We ran PET-OMAD-S (machine-learned potential) on Sr₂NbTiO₆ (P4/mmm) (biaxial ε∥ = +3%, (001) plane) and found that its strain-induced change in total energy is 25.18 meV atom⁻¹ and its average in-plane normal stress (+ tensile, − compressive) is 10.18 GPa.

We ran PBE on AuTe₂I (Pmma) (biaxial ε∥ = -1%, (001) plane) and found that its strain-induced change in total energy is 0.926 meV atom⁻¹ and its average in-plane normal stress (+ tensile, − compressive) is -0.506 GPa.

When Ta4C3N (Fmm2) (+2.25% shear strain between [100] and [010]) is calculated with MACE-MPA-0 (machine-learned potential), the strain-induced change in total energy is 0.728 meV atom⁻¹ and the tangential stress is 0.914 GPa.

We ran PET-OMat-S (machine-learned potential) on NaFeO₂ (C2/m) (biaxial ε∥ = -1.5%, (001) plane) and found that its strain-induced change in total energy is 4.858 meV atom⁻¹ and its average in-plane normal stress (+ tensile, − compressive) is -4.851 GPa.